Simulation summary

## LiTlO [Pmmn, #59]
r2SCAN+rVV10 results
electron mass within layers: 0.36 m_e
electron density of states mass: 0.94 m_e
effective density of conduction states at 300 K: 2.3e+19 per cm³
distance to the next conduction band: 0.45 eV
hole mass: 0.96 m_e
hole mass within layers: 2.4 m_e

## C$_4$H$_{13}$N$_3$NiO$_6$V$_2$ [P-1, #2]
r2SCAN+rVV10 results
electron mass within layers: 10 m_e
electron density of states mass: 10 m_e
effective density of conduction states at 300 K: 7.9e+20 per cm³
distance to the next conduction band of its spin: 0.00 eV
distance to the conduction bottom of the other spin: 0.02 eV
hole mass: 22 m_e

## AlTe [C2/m]
r2SCAN+rVV10 results
electron mass within layers: 0.53 m_e
electron density of states mass: 1.6 m_e
effective density of conduction states at 300 K: 4.8e+19 per cm³
distance to the next conduction band: 0.07 eV
hole mass: 0.47 m_e
hole mass within layers: 0.49 m_e

## MnTiS$_4$ [P2/m, #10]
r2SCAN+rVV10 results
electron mass within layers: 0.70 m_e
electron density of states mass: 2.8 m_e
effective density of conduction states at 300 K: 1.2e+20 per cm³
distance to the next conduction band of its spin: 0.03 eV
hole mass: 0.34 m_e
hole mass within layers: 0.23 m_e